Calculated properties

RPBE + dilute-defect thermodynamics predicts that an added Ca atom in Al2Ca in Fd-3m (having taken the site of one Al, which it pushed off) (remark: not checked against measurements) has an effective formation energy at low temperature (stoichiometric crystal) of 3.98 eV.

r2SCAN + dilute-defect thermodynamics predicts that one added atom of aluminum in Al1 Ru1 in Pm-3m, cubic (on a Ru site, having kicked out the Ru atom) (remark: not checked against measurements; may not be converged with the cell's size; may depend on the cell's size) has an effective formation energy at low temperature (stoichiometric crystal) of 5.36 eV.